scheelite-type calcium wolframate (101) surface, 14.2 Å thick by vdW-DF-C09 -> electron affinity 1.69 eV